DFT results

Crystal; Space group; Case; Method; Result
CuCoNi2; P-6m2; -; LDA; total magnetic moment per atom 0.70 Bohr magnetons per atom
HfSnS₄; No. 164; at 2 gigapascals; PBE+D3(BJ); "minimum optical phonon frequency ω_min at the Γ point (imaginary modes negative) 34.24 cm-1; one-third of the trace of the high-frequency dielectric tensor 8.967; directionally averaged long-wavelength refractive index 2.995"
Ba2Co5Si4; Cmce; -; PBE; highest spin magnetic moment among all atomic sites 0.000 Bohr magnetons
TiSiC₂; No. 160; with the lattice vectors of ZrSiC₂; PBEsol; minimum optical phonon frequency ω_min at the Γ point (imaginary modes negative) 176.3 cm-1